Calculated properties

formula & symmetry & system & theory & remark & heat of formation [eV per atom] \\
\hline
KNiRhCl6 & P-31m & - & LDA & doubtful: it includes the strain energy of another functional's geometry & -1.03 \\
Hf2TaC2N & Imm2 & - & HSE06 & - & -1.21 \\
La2AgAuIn4 & Amm2 & - & WC & doubtful: it includes the strain energy of another functional's geometry & -0.52 \\
CCl$_{2}$F$_{2}$ & Fdd2, orthorhombic & - & TM & doubtful: it includes the strain energy of another functional's geometry & -1.01 \\
ZnHgCd$_{2}$Se$_{4}$ & Imm2, orthorhombic & - & OFR2 & doubtful: it includes the strain energy of another functional's geometry & -0.56 \\
Y$_{4}$PSe$_{2}$O & P2/m, monoclinic & - & TPSS & - & -2.07 \\
Ca2Fe2Ge2C & C2/m & - & PET-OMat-S (machine-learned potential) & - & -0.38 \\
TaIr3Al2 & P63/mmc & - & PBEsol & - & -0.73 \\
WPbSSe$_{3}$ & Pm, monoclinic & - & LDA & doubtful: it includes the strain energy of another functional's geometry & -0.27 \\
HfInAlMgO$_{6}$ & R3, rhombohedral & - & r2SCAN+rVV10 & - & -3.07 \\
CrTiNb$_{2}$N$_{4}$ & Imma, orthorhombic & - & PBEsol & - & -1.21 \\
NiHf$_{3}$ & Cmcm, orthorhombic & - & HSE06 & doubtful: it includes the strain energy of another functional's geometry & -0.21 \\
C$_{10}$H$_{4}$F$_{2}$O$_{2}$Te & Pnma, orthorhombic & - & r2SCAN+rVV10 & - & -0.24 \\
TaLaN$_{2}$O & Fmmm, orthorhombic & started as Fmmm & HSE06 & - & -2.09 \\
Li$_{3}$NiBa$_{2}$Si$_{2}$ & P3m1, trigonal & - & r²SCAN & - & -0.29 \\
Sn$_{2}$GeSe$_{6}$ & R$\bar{3}$, rhombohedral & - & vdW-DF-C09 & - & -0.31 \\
MnLi$_{2}$Br$_{5}$ & Cm, monoclinic & - & r²SCAN & doubtful: it includes the strain energy of another functional's geometry & -1.44 \\
G-phase Al$_{12}$Mn & - & - & SevenNet-l3i5 (machine-learned potential) & - & -0.12 \\
CrNbSe$_{5}$ & P2$_{1}$/m, monoclinic & - & rev-vdW-DF2 & - & -0.59 \\
K2CaMnV2O8 & P-3m1 & - & HSE06 & - & -2.48 \\
Cd$_{4}$PbSe$_{5}$ & I$\bar{4}$, tetragonal & - & LDA & - & -0.47 \\
InCo$_{2}$MnN & P4/mmm, tetragonal & - & r²SCAN & doubtful & -0.14 \\
AlNi$_{2}$B$_{2}$ & Cmmm, orthorhombic & - & LDA & doubtful: it includes the strain energy of another functional's geometry & -0.27 \\
IrZrLiSi & F$\bar{4}$3m, cubic & - & RPA@r2SCAN & doubtful: it includes the strain energy of another functional's geometry & -0.81 \\